Computed values

lanthanum aluminum oxide (La₃AlO₆) (#148) by DFT (PBE) -> average volume per atom 15.5 Å3/atom
GaInSc₄Bi₂N₈ (#65) by DFT (PBEsol) -> average volume per atom 12.5 Å3/atom
NaBaZrBiO6 (I-4m2) by DFT (PBE) -> average volume per atom 14.9 Å3/atom
yttrium indium aluminum nitride (Y₂In₃AlN₆) (#8) by DFT (r2SCAN) -> average volume per atom 12.9 Å3/atom
Co2PdNi (Cmmm) by EAM (force field) -> average volume per atom 12.2 Å3/atom
scandium gallium zinc oxide (ScGaZnO₄) (#160) by PBEsol+U -> average volume per atom 11.2 Å3/atom
WMoN2 (Pmm2), -0.75% uniaxial strain along [100] by PET-OMAD-S (machine-learned potential) -> average volume per atom 10.0 Å3/atom
ZnBeSTe (#8), +1.6% biaxial strain in the (001) plane by DFT (PBEsol) -> average volume per atom 20.7 Å3/atom